Within r²SCAN with HSE06 band edges, the RuGa/β-Ga2O3 (001) interface (remark: this method failed its lab check) is found to have an electron barrier of 1.26 eV and a hole barrier of 2.93 eV.

Within r²SCAN+rVV10 with HSE06 band edges, MoS2 monolayer contacted by Ru (0001) (remark: this method failed a lab check: a barrier's change between two contacts, against spectra) is found to have an electron barrier of 0.649 eV and a hole barrier of 1.429 eV.

the RuZn3/AlN (0001) interface was studied in r²SCAN with HSE06 band edges (remark: this method failed its lab check), where its electron barrier equals 2.51 eV and its hole barrier equals 3.10 eV.

α-In2Se3 monolayer (octahedral In down) contacted by Ru (10-10) was studied in r²SCAN+rVV10 with HSE06 band edges (remark: the sheet didn't stay whole; this method failed a lab check: a barrier's change between two contacts, against spectra), where its electron barrier equals -0.03 eV and its hole barrier equals 1.568 eV.

Within r²SCAN with HSE06 band edges, the La5Si3/In2AsP (001) interface (remark: this method failed its lab check) is found to have an electron barrier of -0.23 eV and a hole barrier of 0.99 eV.

Within r²SCAN with hybrid band edges, a film of amorphous B0.6Ta0.4O1.9 on 4H-SiC (remark: a learned potential made the glass; this method failed a lab check: barrier for electrons) is found to have an electron barrier of 0.948 eV.

a tetragonal TiAl3 (001) contact to tetragonal ZnP2 (001) was studied in r²SCAN+rVV10 with HSE06 band edges (remark: this method failed a lab check: a barrier's change between two metals on one substrate), where its electron barrier equals 0.88 eV and its hole barrier equals 1.25 eV.

Within r²SCAN with HSE06 band edges, Nb3Pt on Si(110) (remark: this method failed its lab check) is found to have an electron barrier of 0.52 eV and a hole barrier of 0.60 eV.

Within r²SCAN with HSE06 band edges, ZrCr2 on O-terminated diamond(111) (remark: this method failed its lab check) is found to have an electron barrier of 3.87 eV and a hole barrier of 1.43 eV.

Pd (111) on an Al-terminated LiAlO2 (101) substrate was studied in r²SCAN+rVV10 with HSE06 band edges, where its electron barrier equals 3.76 eV.

a film of amorphous Ga0.6Er0.4O1.09N0.27 on 4H-SiC was studied in r²SCAN with hybrid band edges (remark: a learned potential made the glass; this method failed a lab check: barrier for electrons; 4f levels left out), where its electron barrier equals -0.617 eV.

Within r²SCAN with HSE06 band edges, MoB on AlAs(001) (remark: this method failed its lab check) is found to have an electron barrier of 1.01 eV and a hole barrier of 0.98 eV.

Within r²SCAN with HSE06 band edges, the AuZn/AlN (10-10) interface (remark: this method failed its lab check) is found to have an electron barrier of 3.02 eV and a hole barrier of 2.59 eV.

YIr2 on 4H-SiC(000-1) was studied in r²SCAN with HSE06 band edges (remark: this method failed its lab check), where its electron barrier equals 1.25 eV and its hole barrier equals 1.89 eV.

I4/mmm WSi2(001) on P-3m1 HfS2(0001) was studied in r²SCAN+rVV10 with HSE06 band edges (remark: this method failed a lab check: a barrier's change between two metals on one substrate), where its electron barrier equals 0.22 eV and its hole barrier equals 1.63 eV.

a cubic NiSi2 (111) contact to tetragonal MgSb2O6 (001) was studied in r²SCAN+rVV10 with HSE06 band edges (remark: this method failed a lab check: a barrier's change between two metals on one substrate), where its electron barrier equals 0.08 eV and its hole barrier equals 3.19 eV.